| compound | symmetry | system | method | remark | defect formation energy [eV] |
|---|---|---|---|---|---|
| tetragonal SiGe | I-4m2 | neutral vacant Ge site (next to 4 Si), 30-atom simulation cell, Si-rich chemical potentials | LDA | doubtful: it includes the strain energy of another functional's geometry | 4.15 |
| β-TiCl3 | P6_3/mcm | neutral interstitial Ti, 24-atom simulation cell, Ti-rich chemical potentials | MACE-MPA-0 (machine-learned potential) | doubtful: it includes the strain energy of another functional's geometry | 0.08 |
| monoclinic BaSrAl2As2 | Pm | neutral vacant Sr site, 24-atom supercell, elemental reference states | PBE | doubtful: it includes the strain energy of another functional's geometry | 2.22 |
| Sn3PbO4 | - | neutral vacant Sn site (site 1 of 2) in a sheet, 32-atom supercell, elemental reference states | PBEsol | - | 3.02 |
| monoclinic In4GaP5 | Cm | neutral In antisite on the P site (site 1 of 5), 30-atom supercell, elemental reference states | r²SCAN+D4 | doubtful: it includes the strain energy of another functional's geometry | 3.03 |
| tetragonal ZnSe | I-4m2 | neutral H interstitial, (001) biaxial strain ε = +1.2%, 32-atom cell, Se-rich limit | WC | doubtful: it includes the strain energy of another functional's geometry | 2.05 |
| LaYAl2O6 | R32 | neutral O vacancy (6-fold site), 40-atom cell, from the pure elements | PBE | - | 6.13 |
| GeBiSbTe4 | R3m | neutral Te vacancy (next to 3 Ge and 3 Sb), 28-atom cell, from the pure elements | LDA | doubtful: it includes the strain energy of another functional's geometry | 2.01 |
| infinite-layer CaCuO2 | - | neutral Ca antisite on the Cu site, 32-atom supercell, elemental reference states | PBEsol | - | -2.80 |
| monoclinic SiSn | Cm | neutral vacant Sn site (site 2 of 5), 30-atom simulation cell, Si-rich chemical potentials | MACE-MPA-0 (machine-learned potential) | - | 1.50 |
| trigonal Mo4S4Se3Te | P3m1 | neutral vacant Mo site (site 3 of 4), 36-atom supercell, elemental reference states | PBE+D3(BJ) | - | 5.70 |
| trigonal TaWS2Se2 | P3m1 | neutral vacant Ta site, 24-atom supercell, elemental reference states | rVV10 | - | 3.72 |
| In2PAs | Cm | neutral In vacancy (site 5 of 6), 24-atom cell, from the pure elements | MACE-MPA-0 (machine-learned potential) | - | 2.63 |
| NaCl-type MgSe | - | neutral interstitial Mg, 32-atom simulation cell, Se-rich chemical potentials | PBEsol | - | 6.17 |
| In2Ga2SSe3 | P3m1 | neutral Se vacancy (site 1 of 3), under +1% of biaxial strain in the (0001) plane (on the ordered crystal's own axes), 32-atom cell, from the pure elements | PBE+D3(BJ) | - | 2.00 |
| tetragonal Cd5S2Se2Te | I-4m2 | neutral vacant Cd site (next to 4 S), 30-atom supercell, elemental reference states | PET-OMat-S (machine-learned potential) | - | 3.61 |
| trigonal Mg3CdHg5Zn3S12 | P31m | neutral vacant S site (site 4 of 6), 24-atom supercell, elemental reference states | PBEsol | - | 1.66 |
| monoclinic ZrWAl6 | C2/m | neutral Zr antisite on the Al site (next to 8 Al, 3 W and 1 Zr), in-plane biaxial strain of +1%, (001)-oriented ({101} in the tetragonal setting), supercell size 24 atoms, elemental reference states | PBE | doubtful: it includes the strain energy of another functional's geometry | 1.49 |
| SiSe2 | Ibam | neutral Si vacancy, 36-atom cell, Se-rich | r²SCAN+D3(BJ)-ATM | doubtful: it includes the strain energy of another functional's geometry | 2.54 |
| monoclinic In4AlP3As2 | Cm | neutral vacant P site (next to 4 In), 30-atom supercell, elemental reference states | PBEsol | - | 2.21 |
| Hf4ZrN5 | R-3m | neutral C interstitial, 30-atom cell, from the pure elements | AM05 | doubtful: it includes the strain energy of another functional's geometry | 4.73 |
| Na2ClBr | R-3m | neutral Na-on-Br antisite, 28-atom cell, from the pure elements | PBE | doubtful: it includes the strain energy of another functional's geometry | 5.30 |
| monoclinic Hf2Zr3N5 | C2/m | neutral vacant N site (next to 6 Hf), 30-atom supercell, elemental reference states | PBE | doubtful | 3.05 |
| trigonal Al8Se5S3 | P3m1 | neutral vacant Se site (site 5 of 5), 48-atom supercell, elemental reference states | PET-OMat-S+D3(BJ) (machine-learned potential) | - | 3.09 |
| PtCuAl3 | P3m1 | neutral Cu-on-Pt antisite, 30-atom cell, from the pure elements | revPBE | doubtful: it includes the strain energy of another functional's geometry | 2.05 |
| monoclinic SiO2 | C2 | neutral vacant O site (site 4 of 5), 24-atom simulation cell, O-rich chemical potentials | SevenNet-l3i5 (machine-learned potential) | - | 5.75 |
| tetragonal Hf3ZrO8 | P-4m2 | neutral vacant O site (site 1 of 4), 48-atom supercell, elemental reference states | LDA | doubtful: it includes the strain energy of another functional's geometry | 6.73 |
| orthorhombic PbSnO2 | Pmm2 | neutral vacant O site (next to 1 Pb and 3 Sn), 24-atom supercell, elemental reference states | rVV10 | - | 3.91 |
| orthorhombic WMo3S8 | Pmm2 | neutral interstitial Mo, 24-atom supercell, elemental reference states | PBE+D3(BJ) | - | 2.20 |
| rhombohedral GeSb2Te4 | R-3m | neutral vacant Te site (next to 3 Ge and 3 Te), 28-atom supercell, elemental reference states | MACE-MPA-0 (machine-learned potential) | - | 0.25 |
| trigonal VSe2 | P-3m1 | neutral vacant vanadium site, (0001) biaxial strain ε = +1.5%, 24-atom cell, V-rich limit | r2SCAN | doubtful: it includes the strain energy of another functional's geometry | 3.92 |
| orthorhombic ZrPtSi | Pnma | neutral vacant Pt site, 24-atom supercell, elemental reference states | PBE | - | 3.04 |